Calculated properties

We ran HSEsol on the (10-10) surface of MnFeSi [P-62m] (10.9 Å film) and found that its calculated band-gap energy is 0.00 eV.